1. Al$_{13}$O$_{9}$ (Pmc2$_{1}$): r²SCAN+rVV10 formation energy -2.19 eV per atom
2. CaHfS$_{3}$ (Pnma), (101) slab, slab: large: the study of adsorption in HSE06 (starting from r²SCAN+rVV10's structures) adsorption energy of CO by HSE06 -0.43 eV
3. Rb2SiBr4 (P21/m), (010) surface: r2SCAN surface energy 0.10 J/m²
4. ordered inverse spinel Ga$_{2}$MgO$_{4}$ (P4$_{1}$22), elements: metals: r2SCAN energy of the cheapest swap of two unlike atoms 0.25 eV
5. Ge$_{17}$Mg$_{14}$N$_{32}$ (P1): HSE06 calculated band gap 3.17 eV
6. orthorhombic P$_{2}$Si (Pnma): the study of doping limits (r²SCAN+rVV10, against HSE06's band edges) p-type doping limit above the valence-band top 0.28 eV, n-type doping limit below the conduction-band bottom -0.65 eV, higher doping limit 0.28 eV
7. CuNi$_{2}$P$_{2}$ (Cmcm): r2SCAN formation energy -0.29 eV per atom
8. Br$_{4}$HgZn (I$\bar{4}$), S atom occupying a Br lattice site: the study of a defect (r²SCAN+rVV10, against HSE06's band edges) defect's formation energy in mid-gap, under the growth that favours it 1.39 eV
9. Ba4Be3SiO6N2 (Pmna): r²SCAN+rVV10 formation energy -2.59 eV per atom
10. As$_{2}$Hg$_{2}$InSe$_{6}$ (P$\bar{4}$2c): r²SCAN+rVV10 volume 29.2 Å³ per atom
11. O$_{9}$Ta$_{2}$Zn$_{4}$ (P$\bar{3}$c1), neutral O vacancy: HSE06 change of the net moment by a vacancy 0.00 μB
12. Sn2GeO6 (P42/mnm): evGW0 from r²SCAN least direct gap by evGW0 3.75 eV
13. Mg$_{3}$Sc$_{8}$Se$_{16}$Zn (P$\bar{4}$m2): r²SCAN+rVV10 net magnetic moment 0.00 μB per atom
14. C$_{2}$SnTaY$_{2}$ (P6$_{3}$/mmc): r2SCAN formation energy -0.69 eV per atom
15. IrTi$_{2}$ (I4/mmm): r2SCAN density 10.46 g/cm³, energy above competing phases -38 meV/atom, cohesive energy 6.28 eV/atom, states at Fermi level 0.38 per eV per atom
16. CaSc2ThHfN5 (Cm), (31-2) surface: r2SCAN surface energy 1.03 J/m²